1. amorphous InGaZnO4, O atom (bonded to 1 In, 1 Ga and 1 Zn; 2.38 Å from the defect) at an O vacancy (charge +2; the missing O was bonded to 1 In and 2 Zn; nearest metals In at 2.2 Å, Zn at 2.4 Å, Zn at 2.5 Å, Ga at 2.7 Å and Ga at 2.8 Å): HSE06 on r2SCAN geometries (remark: such values missed their lab check; a learned potential made the glass) C_Q(¹⁷O) 5.97 MHz